Computed values

crystal  symmetry  case  theory  net magnetization [μB per atom]
Ni2 O4 Si1  No. 227  +1% biaxial strain in the (001) plane  DFT (PBEsol)  0.6